DFT results

rev-vdW-DF2 predicts that rhombohedral Cu₂TiCl₆ (No. 146) has a calculated band gap of 0.86 eV. HSE06 hybrid DFT gives Sn4Si3Ge (P3m1) (+1.5% biaxial strain in the (0001) plane, other dimensions held) a calculated band gap of 0.59 eV.